Calculated properties

Crystal, Symmetry, Case, Functional, Remark, Result, measured
Ga2Al5As2Sb5, No. 160, -, PET-OMat-S (machine-learned potential), -, Hill-averaged shear modulus G_H 30.41 GPa; Young's modulus (Voigt–Reuss–Hill average) 76.19 GPa; single-crystal elastic constant C11 96.61 GPa; single-crystal elastic constant C12 31.53 GPa; single-crystal elastic constant C13 24.79 GPa; single-crystal elastic constant C33 107.0 GPa, -
Ti5Rh3, No. 123, -, WC, -, mean density of states in a window of roughly ±0.2 eV centred on E_F 0.783 states/eV per atom, -
IrAl2, No. 71, -, PBEsol, -, mean atomic volume 14 Å3/atom, -
Pb2Cd2S3Se, No. 166, -, LDA, -, ΔE_f -0.6 eV atom⁻¹, -
TaV2C2, No. 71, -, HSE06, -, ΔE_f -0.7 eV atom⁻¹, -
SrHfPd2, P4/mmm, -, r2SCAN+rVV10, -, mean density of states in a window of roughly ±0.2 eV centred on E_F 0.567 states/eV per atom; average v_F 4.718 10⁵ m/s, -
HfZr2C3, No. 156, -, rev-vdW-DF2, -, theoretical lowest direct band-gap energy E_dir 0.418 eV, -
Li2Ga2S3Se, C2, -, SCAN, -, theoretical band-gap energy 3.3 eV, -
LaPtIn3, No. 107, (001) in-plane biaxial strain of -1%, HISS, -, theoretical band-gap energy 0.0 eV, -
Co2NiZnN, No. 123, -, r²SCAN, -, unit-cell parameter a 3.730 Å; c 3.741 Å; density 8.166 g/cm^3; mean distance to the closest neighbouring atom 2.021 Å; avg. distance from Co to its 2 NNs 1.865 Å, -
La2Ir2Ni, C2/m, -, SevenNet-0 (machine-learned potential), -, mean atomic volume 22 Å3/atom, -
InP, P42/mnm, -, DD-r2SCANH+SOC, -, theoretical band-gap energy 1.7 eV, "InP (phase not stated): band gap = 1.35 eV (direct, approximate)"
PbCdTe2, P3m1, -, rVV10, -, lowest optical-branch frequency at the BZ center (negative for an imaginary mode) 10.20 1/cm, -
TiMo2Se6, No. 156, -, GFN1-xTB (tight binding), doubtful: it relaxed to a cell whose proportions differ from the given one's by over 8%, theoretical band-gap energy 0.0 eV, -
Rb3Br2Cl, Cmcm, -, TASK, -, theoretical lowest direct band-gap energy E_dir 7.729 eV, -
zinc metavanadate (ZnV2O6), No. 5, (100) in-plane biaxial strain of +1.5%, PBEsol, -, lowest optical-branch frequency at the BZ center (negative for an imaginary mode) 60.92 1/cm; average high-frequency dielectric constant 4.491; isotropically averaged refractive index n(λ → ∞) 2.119, -